Relaxed structures from a DFT study of these cases:
- N on O's site with added H near the interface of amorphous SiO2 on amorphous InGaZnO4
- N on O's site near the interface of amorphous SiO2 on amorphous InGaZnO4

They can include metastable forms and reference structures, such as a clean host or a free molecule. Learned potentials proposed many of the starting structures, and made any amorphous part.

A periodic cell (Ga20HIn20NO149Si35Zn20), relaxed in r2SCAN:
246
Lattice="11 0 0 0 11 0 0 0 26.3236" pbc="T T T"
O 6.869 4.545 0.015
Si 9.306 10.082 0.106
O 4.736 10.297 0.082
O 7.612 9.967 0.169
O 9.743 0.557 0.441
O 6.707 1.892 0.403
O 1.545 7.476 0.525
Zn 8.829 2.157 0.626
O 4.626 3.755 0.574
Zn 0.443 5.786 0.6
Ga 6.275 0.156 0.736
O 2.153 2.503 0.738
O 2.085 10.425 0.821
In 5.398 5.803 0.937
O 9.538 6.031 1.005
O 6.635 7.479 1.163
O 9.993 9.043 1.175
In 8.629 7.579 1.914
Ga 0.935 8.729 1.906
Zn 3.005 3.88 1.987
In 1.911 1.005 2.213
O 9.054 3.238 2.2
O 1.071 4.735 2.2
O 6.08 10.781 2.502
O 4.323 5.404 2.692
Zn 4.646 9.373 2.716
O 2.736 8.458 2.835
Ga 10.702 3.614 2.877
O 10.977 7.481 3.084
O 6.024 2.843 3.169
O 0.753 10.245 3.154
O 0.46 2.015 3.335
O 3.533 10.932 3.33
O 3.158 2.538 3.451
Zn 7.882 2.487 3.504
O 8.176 8.544 3.695
Ga 5.585 4.513 3.793
Zn 3.689 6.995 3.756
O 7.045 5.633 3.927
Zn 0.82 5.914 3.913
Zn 7.428 10.289 3.88
In 5.061 1.204 4.017
O 8.58 0.823 4.25
Ga 2.272 9.84 4.159
O 5.162 8.217 4.271
O 10.386 4.53 4.514
In 10.666 0.612 4.676
In 9.985 8.181 4.793
O 2.444 6.132 4.935
Zn 6.856 7.401 4.901
Ga 2.596 2.211 5.186
O 6.186 10.885 5.294
O 1.781 0.565 5.409
In 8.425 4.937 5.397
O 4.802 4.581 5.455
O 7.319 3.143 5.582
O 2.692 9.011 5.711
O 10.6 9.839 5.774
O 4.298 1.888 5.931
O 8.631 6.955 5.874
Zn 5.055 9.308 5.986
O 0.224 7.003 6.095
O 10.129 1.869 6.319
O 1.906 3.561 6.284
Zn 10.908 3.658 6.339
Ga 3.194 4.989 6.286
In 7.945 1.232 6.375
Ga 1.922 7.531 6.516
Ga 5.666 3.502 6.746
O 6.254 7.939 6.947
O 9.482 4.761 7.298
In 2.054 10.491 7.264
O 3.056 6.4 7.439
Ga 10.029 6.626 7.5
O 8.21 10.503 7.488
O 6.185 1.833 7.641
O 4.287 10.141 7.593
Ga 4.569 0.957 7.687
O 6.635 4.906 7.658
Zn 10.082 9.822 7.652
O 4.045 3.916 7.898
Ga 7.551 8.832 7.895
O 2.806 1.264 8.233
O 1.597 8.622 8.169
Zn 10.404 1.659 8.335
O 9.249 8.122 8.302
Ga 2.438 3.042 8.438
Zn 5.695 6.606 8.372
O 0.365 0.001 8.463
O 8.532 2.198 8.497
Ga 7.998 4.018 8.603
O 0.597 3.249 8.726
O 0.396 6.156 8.757
In 2.321 6.964 9.394
Ga 6.898 1.433 9.471
O 4.383 7.635 9.482
Ga 10.803 4.671 9.636
O 6.889 9.094 9.61
O 5.111 0.694 9.714
Zn 4.885 4.116 9.843
In 4.808 9.599 9.791
O 6.666 3.292 9.921
O 8.968 4.925 9.919
Zn 0.966 9.657 9.97
O 3.178 3.053 10.23
O 6.3 6.111 10.416
O 3.519 5.569 10.57
O 2.869 10.134 10.743
O 10.346 10.329 10.847
In 3.171 1.141 10.938
In 8.441 9.487 10.922
O 7.744 0.684 10.978
O 1.422 8.02 11.071
Ga 7.954 5.89 11.2
O 9.795 2.594 11.349
O 0.6 4.98 11.273
Ga 4.801 6.735 11.336
Zn 2.422 4.274 11.524
O 9.007 7.341 11.618
Ga 10.574 0.961 11.71
In 7.765 2.776 11.791
O 1.285 1.615 11.896
O 4.776 8.521 12.022
O 5.741 2.576 12.34
In 0.191 6.885 12.309
Zn 10.644 3.861 12.582
O 7.63 4.725 12.59
In 2.71 8.963 12.713
O 7.614 9.387 12.852
O 3.623 1.186 13.017
O 4.582 5.72 13.072
O 9.936 0.137 13.35
Zn 7.874 0.272 13.338
O 2.455 4.191 13.449
O 2.217 6.897 13.371
Si 5.136 1.584 13.503
Ga 5.744 9.218 13.545
O 5.926 0.149 13.558
O 10.327 5.493 13.603
Zn 8.532 7.818 13.618
O 10.511 8.46 13.558
O 1.401 10.295 13.769
In 1.91 2.036 13.944
O 8.22 2.115 13.917
Si 3.129 5.643 13.887
Si 10.86 9.955 13.939
In 6.011 4.274 13.961
O 10.874 2.67 14.083
O 6.375 7.806 14.503
O 3.998 9.322 14.471
O 5.154 2.541 14.78
Si 9.461 2.575 14.876
Si 9.725 5.532 15.133
N 8.681 6.836 15.292
O 9.09 4.043 15.441
O 3.395 5.672 15.481
O 6.352 5.356 15.599
Si 7.012 6.813 15.636
O 10.171 9.903 15.621
O 2.122 2.037 15.926
H 10.003 8.962 15.86
O 9.729 1.49 16.075
O 0.037 5.631 16.099
Si 4.004 9.723 16.055
O 5.316 10.656 16.248
O 2.689 10.531 16.533
O 7.824 10.761 16.588
Si 9.386 0.059 16.667
Si 3.569 5.15 17.008
Si 2.469 1.047 17.116
O 4.382 3.775 17.052
O 6.648 7.435 17.108
O 4.199 8.485 17.057
Si 6.407 0.217 17.274
O 6.299 1.824 17.402
O 2.075 4.952 17.634
Si 0.547 5.482 17.601
Si 4.947 2.572 17.931
Si 5.232 7.529 17.865
O 3.785 1.446 17.99
O 4.404 6.15 17.973
O 9.998 10.747 18.104
O 1.263 1.037 18.198
O 0.503 6.975 18.264
O 10.574 4.511 18.476
O 6.312 10.584 18.758
Si 10.939 0.727 19.021
O 10.03 2.042 19.276
O 5.634 8.109 19.341
O 5.33 3.116 19.415
O 2.526 8.08 19.616
Si 1.077 7.356 19.713
Si 10.318 3.558 19.752
Si 5.754 9.624 19.926
O 0.297 0.007 20.406
O 3.096 4.038 20.434
O 4.232 9.966 20.382
O 0.08 8.382 20.475
O 1.248 6.007 20.577
O 0.636 3.477 20.679
Si 4.677 3.865 20.668
O 9.096 4.095 20.696
O 5.255 5.367 20.874
Si 3.252 8.79 20.888
Si 1.734 4.564 21.093
Si 0.541 9.7 21.311
O 6.637 9.789 21.265
O 3.993 7.633 21.763
O 2.089 9.509 21.751
O 4.93 3.015 22.021
Si 4.983 6.399 22.086
Si 8.796 3.951 22.281
O 7.513 3.011 22.53
O 6.439 6.97 22.45
O 1.892 4.704 22.691
O 10.725 9.863 22.67
Si 6.667 10.36 22.8
O 6.003 0.834 22.897
O 8.86 8.034 22.859
Si 6.071 2.433 23
O 10.131 3.415 23.017
O 8.502 5.398 23.016
O 8.244 10.592 23.134
Si 7.82 6.869 23.235
O 4.35 5.542 23.338
Si 9.371 9.481 23.416
Si 2.896 5.045 23.897
O 5.997 9.359 23.855
O 5.755 2.908 24.521
Si 10.547 3.428 24.589
O 2.343 6.336 24.726
O 0.716 2.34 24.836
O 2.946 3.684 24.791
O 7.557 6.911 24.847
O 9.689 9.433 24.991
O 2.973 0.911 25.138
O 2.824 9.076 25.086
O 10.886 4.92 25.183
O 9.113 3.161 25.342
Si 2.228 2.358 25.442
In 8.693 5.261 25.651
Si 2.741 7.562 25.711
In 6.163 8.45 25.651
Si 3.139 10.465 25.909
Si 5.931 3.213 26.099
O 4.296 7.266 26.188

A periodic cell (Ga20HIn20NO149Si35Zn20, charge +1, net moment 1 μB), relaxed in r2SCAN:
246
Lattice="11 0 0 0 11 0 0 0 26.3236" pbc="T T T"
O 6.865 4.552 0.005
Si 9.306 10.091 0.118
O 4.734 10.299 0.084
O 7.612 9.976 0.176
O 6.707 1.9 0.403
O 9.748 0.562 0.459
O 1.541 7.481 0.521
Zn 8.828 2.163 0.614
O 4.625 3.76 0.572
Zn 0.442 5.79 0.593
Ga 6.272 0.165 0.734
O 2.147 2.509 0.735
O 2.081 10.427 0.82
In 5.396 5.809 0.929
O 9.537 6.033 1.004
O 6.629 7.486 1.166
O 9.989 9.048 1.188
In 8.622 7.579 1.91
Ga 0.924 8.735 1.898
Zn 3.007 3.883 1.976
In 1.901 1.009 2.205
O 9.06 3.238 2.196
O 1.071 4.74 2.199
O 6.069 10.791 2.501
O 4.321 5.411 2.689
Zn 4.631 9.38 2.695
O 2.727 8.462 2.83
Ga 10.704 3.617 2.874
O 10.975 7.485 3.087
O 6.026 2.85 3.174
O 0.742 10.251 3.155
O 3.521 10.937 3.33
O 0.474 2.03 3.356
O 3.163 2.545 3.446
Zn 7.881 2.485 3.486
Zn 3.683 7 3.743
O 8.17 8.542 3.699
Ga 5.58 4.52 3.787
O 7.041 5.639 3.931
Zn 0.822 5.918 3.896
Zn 7.42 10.29 3.867
In 5.052 1.21 4.006
O 8.573 0.824 4.243
Ga 2.264 9.839 4.151
O 5.152 8.229 4.26
O 10.383 4.534 4.516
In 10.657 0.612 4.669
In 9.982 8.183 4.79
O 2.438 6.14 4.934
Zn 6.846 7.406 4.888
Ga 2.577 2.212 5.168
O 6.185 10.896 5.292
O 1.766 0.568 5.416
In 8.423 4.94 5.388
O 4.796 4.584 5.454
O 7.315 3.149 5.594
O 2.675 9.016 5.711
O 10.576 9.845 5.783
O 4.279 1.889 5.925
O 8.629 6.957 5.888
Zn 5.045 9.316 5.963
O 0.217 7.01 6.102
O 10.116 1.861 6.324
O 1.897 3.556 6.29
Zn 10.893 3.651 6.325
Ga 3.185 4.984 6.274
In 7.928 1.221 6.359
Ga 1.922 7.525 6.503
Ga 5.664 3.5 6.734
O 6.237 7.938 6.932
O 9.47 4.76 7.309
In 2.024 10.491 7.259
O 3.051 6.392 7.436
Ga 10.011 6.634 7.491
O 8.178 10.511 7.517
O 6.17 1.83 7.635
O 4.277 10.142 7.577
Ga 4.55 0.961 7.657
O 6.617 4.902 7.671
Zn 10.053 9.831 7.65
O 4.037 3.905 7.896
Ga 7.535 8.822 7.881
O 2.792 1.251 8.246
O 1.601 8.62 8.177
Zn 10.39 1.657 8.335
Zn 5.676 6.595 8.338
O 9.232 8.125 8.317
Ga 2.424 3.035 8.42
O 8.518 2.189 8.504
O 0.34 10.99 8.49
Ga 7.994 4.008 8.591
O 0.588 3.241 8.732
O 0.376 6.169 8.765
Ga 6.884 1.421 9.45
In 2.31 6.953 9.382
O 4.379 7.622 9.476
Ga 10.8 4.672 9.619
O 6.863 9.064 9.6
O 5.1 0.688 9.709
In 4.785 9.6 9.73
Zn 4.874 4.096 9.81
O 6.657 3.279 9.926
O 8.966 4.877 9.939
Zn 0.95 9.63 9.955
O 3.161 3.044 10.229
O 6.305 6.102 10.416
O 3.512 5.563 10.565
O 2.858 10.111 10.723
In 3.152 1.122 10.901
In 8.411 9.497 10.883
O 10.346 10.263 10.912
O 7.726 0.658 10.97
O 1.409 7.998 11.08
Ga 7.952 5.86 11.19
O 0.588 4.966 11.274
Ga 4.8 6.74 11.293
O 9.798 2.52 11.37
Zn 2.419 4.273 11.514
O 9.013 7.303 11.645
Ga 10.581 0.896 11.755
In 7.776 2.753 11.764
O 1.28 1.579 11.922
O 4.765 8.502 12.024
O 5.75 2.548 12.337
In 0.181 6.87 12.314
Zn 10.681 3.794 12.55
O 7.634 4.702 12.595
In 2.711 8.939 12.677
O 7.582 9.357 12.828
O 3.623 1.145 12.99
O 4.574 5.727 13.066
Zn 7.872 0.25 13.33
O 9.915 0.068 13.421
O 2.459 4.18 13.449
O 2.196 6.882 13.388
Si 5.122 1.557 13.492
Ga 5.716 9.228 13.52
O 5.933 0.139 13.57
O 10.349 5.433 13.614
Zn 8.512 7.814 13.562
O 10.464 8.381 13.691
O 1.392 10.209 13.742
In 1.94 2.028 13.943
O 8.224 2.095 13.917
In 5.951 4.231 13.857
Si 3.123 5.637 13.885
Si 10.861 9.893 13.988
O 10.882 2.636 14.089
O 3.995 9.319 14.466
O 6.359 7.858 14.558
O 5.102 2.533 14.757
Si 9.469 2.526 14.873
Si 9.771 5.427 15.123
N 8.566 6.673 15.187
O 9.127 3.992 15.484
O 6.41 5.303 15.501
O 3.425 5.667 15.478
Si 6.886 6.809 15.65
O 10.367 9.981 15.733
O 2.117 2.021 15.928
Si 4.018 9.72 16.048
O 9.717 1.509 16.12
O 10.957 5.779 16.149
O 5.337 10.642 16.245
H 10.775 9.282 16.273
O 2.7 10.519 16.536
O 7.856 10.74 16.577
Si 9.409 0.077 16.714
Si 3.544 5.137 17.01
O 4.216 8.472 17.044
Si 2.475 1.038 17.121
O 4.388 3.781 17.054
O 6.618 7.34 17.147
Si 6.431 0.209 17.265
O 6.306 1.816 17.388
O 2.03 4.944 17.582
Si 0.53 5.54 17.635
Si 4.959 2.57 17.932
Si 5.192 7.518 17.909
O 3.794 1.446 17.985
O 4.351 6.147 17.993
O 1.27 1.01 18.201
O 9.992 10.758 18.161
O 0.554 7.039 18.274
O 10.545 4.579 18.491
O 6.345 10.57 18.747
Si 10.952 0.753 19.056
O 10.052 2.082 19.258
O 5.346 3.126 19.407
O 5.634 8.117 19.354
O 2.569 8.128 19.636
Si 1.124 7.401 19.738
Si 10.312 3.596 19.76
Si 5.784 9.638 19.939
O 0.307 0.053 20.448
O 3.101 4.027 20.406
O 4.271 9.999 20.402
O 0.121 8.421 20.493
O 1.294 6.029 20.557
O 0.638 3.516 20.668
Si 4.683 3.872 20.663
O 9.088 4.115 20.702
O 5.237 5.384 20.868
Si 3.286 8.831 20.921
Si 1.757 4.579 21.085
Si 0.568 9.739 21.345
O 6.681 9.794 21.264
O 4.014 7.661 21.784
O 2.121 9.558 21.771
O 4.935 3.023 22.014
Si 4.994 6.411 22.095
Si 8.798 3.965 22.291
O 6.459 6.971 22.437
O 7.513 3.029 22.533
O 1.919 4.719 22.677
O 10.749 9.873 22.701
Si 6.691 10.371 22.802
O 6.017 0.841 22.881
O 8.873 8.049 22.864
Si 6.074 2.44 22.998
O 10.138 3.422 23.011
O 8.517 5.411 23.03
O 8.266 10.609 23.142
Si 7.832 6.885 23.241
O 4.366 5.553 23.346
Si 9.386 9.492 23.432
O 6.017 9.366 23.849
Si 2.908 5.053 23.899
O 5.749 2.906 24.519
Si 10.55 3.432 24.586
O 2.345 6.343 24.721
O 0.718 2.343 24.829
O 2.946 3.689 24.787
O 7.557 6.926 24.849
O 9.692 9.437 25.007
O 2.974 0.917 25.138
O 2.821 9.082 25.082
O 10.889 4.923 25.181
O 9.113 3.166 25.332
Si 2.228 2.363 25.438
In 8.693 5.266 25.647
Si 2.739 7.569 25.709
In 6.163 8.461 25.652
Si 3.136 10.469 25.907
Si 5.929 3.219 26.095
O 4.293 7.276 26.187

A periodic cell (Ga20HIn20NO149Si35Zn20, charge +1, net moment 1 μB), relaxed in r2SCAN:
246
Lattice="11 0 0 0 11 0 0 0 26.3236" pbc="T T T"
O 6.885 4.53 0.067
Si 9.318 10.082 0.09
O 4.718 10.277 0.14
O 7.622 9.96 0.158
O 6.705 1.882 0.413
O 9.751 0.552 0.45
O 1.557 7.462 0.53
Zn 8.832 2.149 0.622
O 4.625 3.756 0.583
Zn 0.454 5.784 0.589
Ga 6.281 0.143 0.733
O 2.15 2.492 0.745
O 2.053 10.397 0.83
In 5.413 5.8 0.951
O 9.553 6.026 1.018
O 6.647 7.479 1.182
O 10.008 9.04 1.159
In 8.647 7.585 1.914
Ga 0.942 8.753 1.879
Zn 3.021 3.878 1.975
In 1.901 1.004 2.212
O 9.082 3.238 2.194
O 1.091 4.744 2.202
O 6.087 10.798 2.509
O 4.336 5.415 2.706
Zn 4.64 9.392 2.682
O 2.736 8.469 2.833
Ga 10.72 3.63 2.878
O 10.985 7.505 3.08
O 6.044 2.865 3.187
O 0.747 10.259 3.169
O 3.527 10.946 3.326
O 0.492 2.045 3.37
Zn 7.895 2.495 3.479
O 3.182 2.553 3.451
Zn 3.703 7.012 3.745
O 8.186 8.559 3.699
Ga 5.6 4.534 3.804
O 7.058 5.66 3.942
Zn 0.842 5.941 3.88
Zn 7.43 10.304 3.879
In 5.059 1.222 4.004
Ga 2.276 9.841 4.151
O 8.582 0.843 4.252
O 5.163 8.249 4.26
O 10.399 4.559 4.515
In 10.669 0.633 4.682
In 10.001 8.211 4.785
O 2.448 6.162 4.936
Zn 6.859 7.431 4.89
Ga 2.591 2.229 5.17
O 6.191 10.916 5.3
O 1.778 0.589 5.425
In 8.444 4.967 5.394
O 4.814 4.61 5.468
O 7.324 3.187 5.613
O 2.698 9.038 5.718
O 10.582 9.868 5.792
O 4.292 1.905 5.928
O 8.649 6.987 5.898
Zn 5.045 9.335 5.968
O 0.229 7.048 6.105
O 10.119 1.903 6.318
O 1.915 3.576 6.297
Zn 10.91 3.687 6.325
Ga 3.199 5.01 6.273
In 7.932 1.257 6.361
Ga 1.932 7.552 6.512
Ga 5.686 3.539 6.755
O 6.253 7.967 6.928
O 9.486 4.795 7.321
In 2.053 10.523 7.264
O 3.049 6.408 7.442
Ga 10.012 6.682 7.489
O 8.198 10.554 7.513
O 4.295 10.172 7.593
Ga 4.572 0.989 7.651
O 6.186 1.862 7.655
O 6.633 4.939 7.698
Zn 10.069 9.872 7.662
O 4.052 3.927 7.901
Ga 7.539 8.874 7.868
O 1.629 8.654 8.187
O 2.822 1.284 8.271
Zn 10.403 1.692 8.316
O 9.232 8.17 8.335
Ga 2.43 3.069 8.409
Zn 5.729 6.647 8.378
O 0.369 0.036 8.472
O 8.535 2.217 8.521
Ga 8.017 4.041 8.604
O 0.596 3.279 8.722
O 0.383 6.231 8.761
In 2.344 6.967 9.387
Ga 6.914 1.445 9.477
O 4.395 7.665 9.476
Ga 10.821 4.726 9.602
O 6.868 9.118 9.586
O 5.126 0.715 9.74
Zn 4.893 4.125 9.798
In 4.789 9.634 9.769
O 6.672 3.314 9.928
Zn 0.981 9.629 9.937
O 8.989 4.901 9.96
O 3.145 3.09 10.232
O 6.359 6.202 10.434
O 3.595 5.585 10.552
O 2.826 10.191 10.759
O 10.348 10.265 10.818
In 3.192 1.184 10.879
In 8.45 9.417 10.859
O 7.774 0.688 11.001
O 1.479 8.014 11.085
O 0.679 5.001 11.224
Ga 7.983 5.885 11.223
Ga 4.833 6.785 11.319
O 9.791 2.544 11.374
Zn 2.543 4.332 11.573
O 9.075 7.31 11.648
Ga 10.518 0.881 11.67
In 7.776 2.829 11.777
O 1.186 1.72 12.018
O 4.75 8.561 12.014
O 5.74 2.581 12.309
In 0.255 6.865 12.32
Zn 0 3.618 12.412
O 7.598 4.746 12.614
In 2.686 9.005 12.721
O 7.608 9.337 12.803
O 3.65 1.139 12.959
O 4.557 5.75 13.088
Zn 7.889 0.251 13.184
O 9.947 0.19 13.349
O 2.207 6.959 13.45
O 5.956 0.159 13.544
Si 5.15 1.584 13.467
O 2.378 4.266 13.472
O 10.59 8.518 13.499
Ga 5.723 9.262 13.512
O 10.368 5.413 13.551
Zn 8.681 7.884 13.559
O 1.379 10.406 13.807
O 8.152 2.093 13.899
In 5.954 4.291 13.925
Si 3.107 5.676 13.921
In 1.896 1.618 13.996
Si 10.824 9.995 14.074
O 10.775 3.019 14.377
O 6.272 7.831 14.491
O 3.973 9.374 14.463
O 5.13 2.545 14.743
Si 10.375 4.634 14.932
Si 9.239 2.5 14.995
N 8.567 7.172 15.348
O 8.986 4.026 15.541
O 6.503 5.376 15.528
O 3.431 5.661 15.513
O 10.238 9.982 15.6
Si 6.856 6.907 15.658
O 2.081 2.086 15.905
O 0.216 5.358 16.069
H 9.29 7.279 16.057
Si 3.986 9.749 16.057
O 9.581 1.463 16.157
O 5.335 10.615 16.264
O 2.689 10.607 16.496
Si 9.423 10.92 16.642
O 7.84 10.624 16.658
O 4.558 3.805 17.029
Si 3.62 5.097 17.027
Si 2.454 1.103 17.119
O 6.526 7.463 17.133
O 4.098 8.497 17.064
Si 6.44 0.156 17.297
O 6.34 1.771 17.389
Si 0.644 5.3 17.637
O 2.162 4.762 17.674
Si 5.016 2.56 17.925
Si 5.113 7.563 17.916
O 3.782 1.513 17.952
O 4.348 6.155 18.01
O 10.035 10.691 18.104
O 1.244 1.108 18.181
O 0.566 6.829 18.19
O 10.617 4.373 18.472
O 6.242 10.584 18.797
Si 10.949 0.675 19.015
O 10.014 1.954 19.353
O 5.364 3.079 19.423
O 5.559 8.122 19.374
O 2.523 8.019 19.596
Si 1.079 7.278 19.661
Si 10.333 3.469 19.794
Si 5.686 9.637 19.973
O 3.118 3.997 20.442
O 0.054 8.304 20.386
O 4.157 9.944 20.431
O 0.402 10.923 20.352
O 1.241 5.932 20.53
O 0.661 3.407 20.704
Si 4.699 3.823 20.678
O 9.118 4.064 20.705
O 5.282 5.323 20.881
Si 3.219 8.714 20.901
Si 1.75 4.512 21.099
Si 0.515 9.607 21.263
O 6.578 9.791 21.301
O 3.982 7.564 21.753
O 2.028 9.35 21.781
O 4.941 2.977 22.031
Si 4.991 6.352 22.093
Si 8.799 3.921 22.289
O 7.524 2.968 22.531
O 6.432 6.952 22.461
O 10.654 9.832 22.581
O 1.901 4.698 22.69
Si 6.626 10.342 22.842
O 8.845 8.001 22.877
O 5.98 0.819 22.971
Si 6.079 2.417 23.026
O 10.14 3.396 23.023
O 8.489 5.365 23.018
Si 7.811 6.833 23.247
O 8.205 10.558 23.166
O 4.365 5.497 23.347
Si 9.349 9.457 23.406
Si 2.905 5.017 23.904
O 5.947 9.334 23.883
O 5.774 2.935 24.535
Si 10.548 3.41 24.596
O 2.36 6.308 24.738
O 0.71 2.316 24.849
O 2.945 3.651 24.79
O 7.548 6.876 24.86
O 9.718 9.443 24.974
O 2.83 9.056 25.097
O 2.968 0.885 25.16
O 10.89 4.901 25.192
O 9.108 3.151 25.34
Si 2.223 2.335 25.449
In 8.699 5.244 25.673
Si 2.753 7.54 25.716
In 6.169 8.425 25.664
Si 3.13 10.439 25.928
Si 5.937 3.212 26.118
O 4.306 7.251 26.201

A periodic cell (Ga20HIn20NO149Si35Zn20, charge +1, net moment 1 μB), relaxed in r2SCAN:
246
Lattice="11 0 0 0 11 0 0 0 26.3236" pbc="T T T"
O 6.859 4.557 0.02
Si 9.302 10.094 0.115
O 4.729 10.308 0.082
O 7.608 9.981 0.174
O 9.743 0.569 0.445
O 6.699 1.906 0.404
O 1.536 7.488 0.526
Zn 8.823 2.169 0.608
O 4.613 3.768 0.569
Zn 0.437 5.797 0.594
Ga 6.268 0.17 0.736
O 2.135 2.515 0.731
O 2.078 10.434 0.822
In 5.389 5.816 0.937
O 9.534 6.044 1.008
O 6.625 7.492 1.169
O 9.986 9.056 1.188
In 8.62 7.589 1.918
Ga 0.92 8.741 1.905
Zn 3.001 3.888 1.976
In 1.9 1.015 2.207
O 9.059 3.245 2.189
O 1.069 4.747 2.197
O 6.067 10.796 2.502
O 4.317 5.416 2.696
Zn 4.631 9.386 2.705
O 2.725 8.468 2.835
Ga 10.702 3.624 2.872
O 10.97 7.494 3.095
O 6.023 2.857 3.176
O 0.741 10.258 3.157
O 3.521 10.943 3.333
O 0.469 2.034 3.352
O 3.159 2.551 3.445
Zn 7.879 2.495 3.483
O 8.169 8.554 3.702
Ga 5.58 4.527 3.794
Zn 3.681 7.006 3.751
O 7.041 5.645 3.928
Zn 0.821 5.925 3.895
Zn 7.421 10.3 3.871
In 5.051 1.217 4.01
O 8.57 0.838 4.244
Ga 2.262 9.847 4.155
O 5.151 8.233 4.268
O 10.384 4.543 4.512
In 10.655 0.618 4.67
In 9.978 8.188 4.803
O 2.433 6.149 4.941
Zn 6.847 7.412 4.892
Ga 2.576 2.22 5.17
O 6.184 10.905 5.295
O 1.766 0.576 5.413
In 8.427 4.95 5.389
O 4.798 4.597 5.461
O 7.312 3.165 5.598
O 2.667 9.023 5.716
O 10.567 9.856 5.788
O 4.277 1.897 5.926
O 8.621 6.964 5.885
Zn 5.051 9.324 5.969
O 0.214 7.017 6.121
O 10.116 1.88 6.314
O 1.899 3.565 6.29
Zn 10.896 3.667 6.327
Ga 3.184 4.992 6.278
In 7.93 1.237 6.363
Ga 1.919 7.533 6.514
Ga 5.669 3.519 6.744
O 6.236 7.948 6.942
O 9.474 4.773 7.311
In 2.03 10.501 7.258
O 3.047 6.395 7.443
Ga 10.016 6.637 7.514
O 8.173 10.524 7.521
O 6.171 1.847 7.639
O 4.276 10.155 7.577
Ga 4.553 0.975 7.659
O 6.619 4.915 7.689
Zn 10.048 9.847 7.665
O 4.04 3.915 7.907
Ga 7.535 8.834 7.89
O 1.616 8.625 8.193
O 2.798 1.264 8.255
Zn 10.396 1.669 8.32
O 9.231 8.133 8.313
Ga 2.428 3.048 8.432
Zn 5.693 6.607 8.355
O 0.354 0.009 8.466
O 8.525 2.204 8.494
Ga 8.001 4.019 8.603
O 0.592 3.251 8.731
O 0.374 6.177 8.801
In 2.323 6.944 9.392
Ga 6.888 1.44 9.45
O 4.387 7.63 9.487
Ga 10.808 4.665 9.647
O 6.849 9.065 9.606
O 5.099 0.699 9.709
In 4.775 9.613 9.73
Zn 4.887 4.103 9.822
O 6.674 3.29 9.945
O 8.975 4.886 9.946
Zn 0.96 9.615 9.94
O 3.157 3.058 10.243
O 6.315 6.115 10.445
O 3.535 5.57 10.586
O 2.853 10.115 10.734
O 10.31 10.232 10.797
O 7.738 0.67 10.945
In 3.155 1.129 10.888
In 8.37 9.522 10.911
O 1.444 7.994 11.1
Ga 7.958 5.839 11.212
O 0.611 4.95 11.293
Ga 4.807 6.772 11.301
O 9.822 2.524 11.387
Zn 2.474 4.272 11.57
Ga 10.527 0.843 11.68
O 9.021 7.28 11.665
In 7.8 2.72 11.806
O 1.249 1.489 11.899
O 4.746 8.52 12.056
O 5.744 2.535 12.325
In 0.165 6.865 12.27
Zn 10.859 3.695 12.589
O 7.639 4.684 12.621
In 2.677 8.967 12.716
O 7.563 9.335 12.858
O 3.634 1.105 12.982
O 4.58 5.794 13.104
O 9.89 0.017 13.31
Zn 7.897 0.212 13.499
Si 5.121 1.556 13.496
O 2.449 4.247 13.47
O 2.156 6.937 13.494
Ga 5.697 9.242 13.55
O 5.951 0.146 13.602
O 10.399 5.405 13.627
Zn 8.564 7.842 13.577
O 10.514 8.37 13.661
In 5.916 4.238 13.82
O 1.337 10.284 13.82
Si 3.115 5.672 13.899
In 1.804 1.536 13.972
O 8.242 2.098 13.966
O 10.908 2.57 14.147
Si 10.784 9.895 14.11
O 3.961 9.357 14.49
O 6.327 7.95 14.687
O 5.132 2.545 14.752
Si 9.493 2.477 14.937
Si 9.672 5.396 15.041
N 8.558 6.673 15.19
O 6.505 5.322 15.446
O 3.413 5.704 15.512
O 9.194 3.973 15.559
H 0.685 6.319 15.607
Si 6.901 6.855 15.684
O 10.249 9.982 15.651
O 2.169 1.941 15.893
O 0.036 5.78 16.099
Si 4.019 9.713 16.085
O 9.686 1.496 16.197
O 5.318 10.655 16.275
O 2.705 10.478 16.631
O 7.844 10.723 16.564
Si 9.443 10.967 16.654
O 4.435 3.785 17.038
Si 3.571 5.121 17.017
O 4.253 8.436 17.038
Si 2.466 1.015 17.152
O 6.626 7.245 17.219
Si 6.453 0.199 17.27
O 6.306 1.807 17.408
O 2.04 4.875 17.57
Si 0.576 5.486 17.727
Si 4.964 2.562 17.94
Si 5.192 7.492 17.947
O 3.769 1.477 18.016
O 4.317 6.135 18.038
O 1.238 1.05 18.202
O 9.965 10.728 18.155
O 0.582 7.003 18.257
O 10.507 4.542 18.443
O 6.348 10.56 18.755
Si 10.906 0.727 19.023
O 10.012 2.063 19.265
O 5.344 3.143 19.41
O 5.621 8.112 19.383
O 2.571 8.136 19.627
Si 1.132 7.41 19.731
Si 10.278 3.564 19.754
Si 5.783 9.643 19.949
O 0.284 0.049 20.429
O 3.09 4.015 20.415
O 4.268 10.009 20.408
O 1.293 6.016 20.516
O 0.113 8.411 20.477
O 0.621 3.527 20.635
Si 4.676 3.875 20.669
O 9.074 4.124 20.69
O 5.215 5.393 20.87
Si 3.278 8.844 20.92
Si 1.745 4.574 21.082
Si 0.548 9.743 21.326
O 6.674 9.797 21.277
O 3.991 7.668 21.788
O 2.101 9.563 21.755
O 4.93 3.029 22.019
Si 4.973 6.419 22.097
Si 8.786 3.974 22.285
O 6.436 6.977 22.444
O 7.507 3.032 22.526
O 1.889 4.736 22.673
O 10.733 9.865 22.685
Si 6.684 10.378 22.813
O 6.008 0.847 22.892
O 8.851 8.055 22.863
Si 6.069 2.446 23.003
O 10.131 3.436 23.001
O 8.501 5.421 23.013
Si 7.814 6.889 23.241
O 8.258 10.618 23.154
O 4.342 5.556 23.342
Si 9.375 9.494 23.431
Si 2.885 5.06 23.898
O 6.008 9.371 23.857
O 5.748 2.921 24.521
Si 10.537 3.44 24.58
O 2.33 6.35 24.724
O 0.703 2.349 24.823
O 2.927 3.692 24.778
O 7.546 6.922 24.85
O 9.691 9.436 25.005
O 2.961 0.922 25.135
O 2.815 9.088 25.084
O 10.877 4.929 25.18
O 9.097 3.174 25.322
Si 2.212 2.366 25.436
In 8.684 5.272 25.657
Si 2.731 7.575 25.712
In 6.156 8.465 25.657
Si 3.13 10.476 25.908
Si 5.922 3.226 26.1
O 4.286 7.277 26.186
